BaCa$_{3}$Zr$_{4}$O$_{12}$ (barium calcium zirconium oxide) (space group No. 111) was studied in DFT (LDA) (remark: doubtful: it includes the strain energy of another functional's geometry), where its mixing enthalpy with respect to I4/mcm BaZrO$_{3}$ and I4/mcm CaZrO$_{3}$ equals 15.52 meV per atom.

Ba$_{3}$CaZr$_{4}$O$_{12}$ (barium calcium zirconium oxide) (space group No. 111) was studied in rigid-ion Morse (force field) (remark: doubtful: the cell and its end members may not have kept one structure), where its mixing enthalpy with respect to I4/mcm BaZrO$_{3}$ and I4/mcm CaZrO$_{3}$ equals 22.98 meV per atom.